{"compound": "Ruddlesden–Popper Sr₃Ir₂O₇", "space_group": "C2/c, #15", "method": "r²SCAN", "shear modulus [GPa]": 55, "Young's modulus [GPa]": 148}
{"compound": "RhSi", "space_group": "Pnma", "method": "r²SCAN", "formation energy [eV per atom]": -0.85, "experiment": "RhSi (P213): formation enthalpy = -0.63312 eV/atom"}
{"compound": "ZnTiRuO6", "space_group": "Cmmm", "method": "r²SCAN", "net magnetic moment [μB per atom]": 0.00}
{"compound": "V2SiO5", "space_group": "P-1", "method": "r2SCAN+U", "shear modulus [GPa]": 85, "Young's modulus [GPa]": 217}
{"compound": "HfSn₄O₁₀", "space_group": "Pmma, #51", "method": "r²SCAN", "density [g/cm³]": 7.39, "energy above competing phases [meV/atom]": 10, "cohesive energy [eV/atom]": 5.43}
{"compound": "GaAsO₄", "space_group": "I-4, #82", "method": "HSEsol", "calculated band gap [eV]": 5.80}
{"compound": "Sr8Fe7WO24", "space_group": "Pm-3m", "method": "r2SCAN+U", "bulk modulus [GPa]": 168}
{"compound": "Mn5Si", "space_group": "C2/m", "method": "r²SCAN", "mean energy of a set of vacancies [eV]": 1.64}